Task: estimate the full matrix elements in PBEsol, on HSE06's bands result for the zirconium iodide ZrI2 [P63/mmc] (carriers: holes).
Answer: mobility of holes computed using the full matrix elements 3200 cm² V⁻¹ s⁻¹

Q: What does full matrix elements in PBEsol, on HSE06's bands give for LiAl3SiSb2 [P3m1] (carriers: holes)?
A: The mobility of holes computed using the full matrix elements is 620 cm² V⁻¹ s⁻¹.

Task: estimate the full matrix elements in PBEsol, on HSE06's bands result for WSeS [P-3m1].
Answer: mobility of holes computed using the full matrix elements 360 cm² V⁻¹ s⁻¹

Q: What does full matrix elements in PBEsol, on HSE06's bands give for the molybdenum sulfide MoS2 [P63/mmc] (carriers: holes)?
A: The mobility of holes computed using the full matrix elements is 450 cm² V⁻¹ s⁻¹.

Q: What does full matrix elements in PBEsol, on HSE06's bands give for ZnBe3Se4 [P63mc] (carriers: holes)?
A: The mobility of holes computed using the full matrix elements is 160 cm² V⁻¹ s⁻¹.

Q: What does full matrix elements in PBEsol, on HSE06's bands give for WMoSe2S2 [P-6m2] (carriers: holes)?
A: The mobility of holes computed using the full matrix elements is 970 cm² V⁻¹ s⁻¹.

Task: estimate the full matrix elements in PBEsol, on HSE06's bands result for half-Heusler ScNiSb (carriers: holes).
Answer: mobility of holes computed using the full matrix elements 570 cm² V⁻¹ s⁻¹

Q: What does full matrix elements in PBEsol, on HSE06's bands give for the cadmium beryllium telluride CdBe3Te4 [I-42m] (carriers: holes)?
A: The mobility of holes computed using the full matrix elements is 380 cm² V⁻¹ s⁻¹.

Q: What does full matrix elements in PBEsol, on HSE06's bands give for TmAgSe2 [P-3m1] (carriers: holes)?
A: The mobility of holes computed using the full matrix elements is 51 cm² V⁻¹ s⁻¹.

Task: estimate the full matrix elements in PBEsol, on HSE06's bands result for the cadmium beryllium selenide CdBe5Se6 [P31m] (carriers: holes).
Answer: mobility of holes computed using the full matrix elements 150 cm² V⁻¹ s⁻¹